r²SCAN+rVV10 gives 3-hexyne adsorbed on bare Mo(110) (molecular adsorbate, areal density 0.89 nm⁻²) a shortest adsorbate–surface C–Mo distance of 2.14 Å, a largest change in C-C bond length on adsorption of 0.206 Å and a maximum change in C–H bond length upon adsorption of 0.025 Å.

ωB97X-D3(BJ) gives the homogeneous gas-phase protolytic reaction between MoO$_2$Br$_2$ and CH$_3$OH producing MoO$_2$(CH$_3$O)Br and HBr a ΔS of reaction at 1 bar and 298 K of -2.8 J/(mol K) and a zero-point energy correction to the reaction enthalpy of -11.1 kJ mol⁻¹.

PBEsol ΔSCF on HSE06 geometries gives an O atom (bonded to 3 Zr at 2.12 to 2.35 Å and 1 Hf at 2.19 Å; 4.0 Å into the amorphous Hf0.5Zr0.5O2 from the SiO2/Hf0.5Zr0.5O2 interface nearest the channel's upper face) in a stack of Hf0.5Zr0.5O2/SiO2 on Si(001) (remark: atoms' shifts narrowly missed their lab check; one small model of the interface; a final state kept from drawing electrons into an empty level; includes this model's interface dipole) a ΔBE(O 1s) vs. the interior mean of the a-SiO$_2$ on the channel's top surface of -1.49 eV, an initial-state part of ΔE$_B$(O 1s) w.r.t. the mean E$_B$ of interior sites in the amorphous SiO$_2$ atop the channel of -0.07 eV and an O 1s final-state shift vs. the mean peak position inside the a-SiO$_2$ on the channel's top face of -1.42 eV.

B3LYP-D4/C-PCM gives Si-O bond breaking by the H$_3$PO$_4$/H$_3$O⁺ pair in the water-solvated Si(CH$_3$)$_3$-OSiH$_3$ cluster model of a low-dielectric-constant organosilicate (explicit solvation by 3 extra waters, 1 molar etchant in preassociated form, direct channel, not via an adduct) (remark: this method missed its lab check) a Gibbs free energy at 25 °C of the upper point relative to the lower point (points taken from the ωB97M-V barrier) of 91.4 kJ mol⁻¹.

PBE0-D3(BJ)//ωB97X-D3(BJ) gives the gas-phase dissociative electron attachment e⁻ + (CH2SiCl2)2 → C2H4Cl3Si2 (SMILES Cl[Si]1C[Si](Cl)(Cl)C1) + Cl⁻ (parent molecule: 1,1,3,3-tetrachloro-1,3-disilacyclobutane) (remark: not checked against measurements) a reaction threshold energy from thermochemistry at 0 K of 1.14 eV.

rev-vdW-DF2 gives a bilayer of α-In2Se3-type Ga2S3 (fourfold side down) in AbBcA BcCaB stacking (stacking notation starts at the bottom, capitals mark anions) (remark: not checked against measurements) an absolute VBM position (referenced to the vacuum above) of -6.959 eV and a CB edge position vs. top vacuum level of -6.614 eV.

HSE06-D3(BJ)//r²SCAN+rVV10 gives the etch step (*Ge)2SiF2 → the surface without it + SiF2(g) (SiF2 leaving; once the site has reacted with 1 F2) on Si$_{0.5}$Ge$_{0.5}$(100)-(2×1) with one F per dimer atom (initial bond lengths at one Si site: Si–F 1.58 and 1.59 Å, Si–Ge 2.37 and 2.37 Å, cell area 1.22 nm²) (remark: r2SCAN+rVV10 missed its lab check on desorption; one random arrangement of the alloy) an overall reaction energy to the desorbed products of 2.88 eV.

DFT (PBEsol) gives the 8-formula-unit perovskite SrHfO$_3$ cell containing 1 N and 1 F in place of O atoms (minimum-energy configuration among those examined, symmetry P1, at zero applied stress) (remark: not checked against measurements) a lowest Γ-point optical phonon frequency (40-atom cell, no LO-TO splitting) of 63 1/cm and a frequency of the highest zone-center optical mode (40 atoms per cell, no LO/TO splitting) of 931 1/cm.